Computed values

formula; space group; system; theory; remark; result; measured
γ-Ca₃P₂O₈; -; -; r²SCAN; -; "density 3.48 g/cm³; energy above competing phases 15 meV/atom; cohesive energy 5.87 eV/atom"; "density 3.452 g/cm³ (γ (tuite structure), synthetic, X-ray density, powder X-ray diffraction); Ca3P2O8 (phase not stated): cohesive energy 7278 kJ/mol (298.15 K, enthalpy of atomisation at 298 K)"
LaPtGeSi2; P4/nmm; (100) surface; learned potential, on a structure that it relaxed and DFT didn't; -; "adsorption energy of H by a learned potential, on a structure that it relaxed and DFT didn't -0.42 eV; adsorption energy of CH3 by a learned potential, on a structure that it relaxed and DFT didn't 0.31 eV; adsorption energy of H less that of CH3 by a learned potential, on a structure that it relaxed and DFT didn't -0.73 eV"; -
GaSb doped to 10^19.35 cm⁻³ with zinc, grown at 690 °C in 10^−2 bar of hydrogen with the anion chemical potential a fraction 0.72 of the way from the anion-poor to the anion-rich limit, and subsequently annealed at 450 °C; -; -; HSE (33% exact exchange) defect energies in mass action; -; "log10 of the holes per cm³ 19.35; log10 of the compensating charge per cm³ 15.2; supersaturation -0.633 eV"; -
MgYGeI; P3m1; -; r²SCAN; -; computed least direct gap 1.07 eV; -
r-BN; -; -; r²SCAN+D4; -; formation energy -1.4 eV/atom; formation enthalpy -247.6 kJ/mol (r-BN (rhombohedral), 298 K, derived from measured w-BN to r-BN transformation enthalpy, transformation enthalpy calorimetry)
ZrSeS2; P21/m; -; rev-vdW-DF2; -; "density 4.53 g/cm³; energy above competing phases -8 meV/atom"; -
Al₂₀Mg₂Sc; Amm2; -; r²SCAN; -; magnetic moment 0.0 μB/atom; -
ordered AgGaTe₁.₂S₀.₈; P2; -; r²SCAN+rVV10; -; formation energy -0.4 eV/atom; -
Rh5Cu3; R-3m; -; r²SCAN; -; formation energy 0.0 eV/atom; -
Sr-doped Ga₁₇In₁₉N₃₆ layer with a thickness of 10 nm; -; -; HSE06 multiphonon and radiative capture coefficients in Shockley-Read-Hall statistics; -; log10 of the SRH lifetime -9.05 s; -
F–Si(CH2)–O–Si–CH3 dimers at +1% strain; -; -; GGA-PBE; -; strain and crowding energy 1.07 eV per dimer; -
Zn₅Cu₂Pt₁₃; P4/mmm; -; r²SCAN; -; "density 17.23 g/cm³; energy above competing phases 22 meV/atom; cohesive energy 4.81 eV/atom; states at Fermi level 0.87 per eV per atom"; -
Pd₁₃Zr₇; C2/m; hydrogen interstitial; BEEF-vdW; -; "binding energy of one added H atom 0.20 eV; volume that one added H atom takes up 3.7 Å³; change of the cell's net moment with one H atom added 0.00 μB"; -
NbScMg₂O₆; R3; -; r²SCAN; -; formation energy -3.2 eV/atom; -
Cd₃PrP₃; P6₃/mmc; -; HSE; 4f levels left out; computed band gap 1.0 eV; -
alpha-ZrNBr; -; (001) surface; r²SCAN+rVV10; -; "semilocal electron affinity 4.38 eV; semilocal ionisation energy 6.62 eV"; -